First-principles data

At the DFT (LDA) level, V2ScSi4 [I4/mmm] (at p = 8 GPa) shows a DOS within ~0.2 eV of EF of 0.622 states/eV per atom.